Ti3Al5 (Pmmm) by DFT (r2SCAN) → bulk modulus 118 GPa
CaMg2As2 (P-3m1) by the RPA on formation and cohesion (on r2SCAN's orbitals) → cohesive energy by the RPA 3.09 eV per atom